Formula; Space group; System; Method; Remark; Result
Hf2BN; Cmcm; -; DFT (PBEsol); -; density of electronic states g(E) within roughly 0.2 eV on either side of the Fermi level 0.272 states/eV per atom
CaPdNiP2; I-4m2; -; r2SCAN meta-GGA; -; "lattice parameter a 4.024 Å; cell parameter along the c axis 9.531 Å; density ρ 5.749 g/cm³; ⟨d_NN⟩ 2.453 Å; minimum interatomic distance 2.227 Å"
In6CuSb2; P-62m; (10-10) facet, film thickness 6.8 Å; DFT-LDA; -; calculated bandgap energy 0.00 eV
InZr2N; R-3m; -; r²SCAN+SOC; doubtful: it includes the strain energy of another functional's geometry; E_f -1.20 eV/atom
Zn5Co6Hf; -; (010)-oriented film, ~12 Å thick ({110} of the parent cubic lattice), outermost Zn replaced by Li; r2SCAN meta-GGA; doubtful: the run may have ended in a false, metastable or unconverged electronic or spin state; net magnetic moment μ 0.24 Bohr magnetons per atom
Al4BaO7; Pmn2_1; -; HLE17; -; median of the optical transition energies 13.07 eV
LiLaPd; P-62m; -; DFT (PBEsol); -; E_f -0.51 eV/atom
PdBaS2; -; (110)-oriented film, ca. 11 Å thick, outermost barium exchanged for calcium; HSE06 hybrid DFT; -; conduction band minimum below the vacuum level 3.51 eV